{"formula": "cubic Rb2NaCrBr6", "sg": "Fm-3m", "xc": "r2SCAN+U+rVV10", "ΔE_hull [meV atom⁻¹]": 18, "theoretical density [g/cm^3]": 3.98}
{"formula": "monoclinic ordered K0.5Li0.5PuCl4", "sg": "P2/m", "xc": "r2SCAN+rVV10 shifted to the HSE06 gap", "refractive index n (λ → ∞)": 1.68, "ε∞": 2.81, "optical constant n at 589 nm": 1.70, "static electronic birefringence": 0.071, "birefringence value (Δn) at λ = 589 nm": 0.077, "Abbe no.": 48}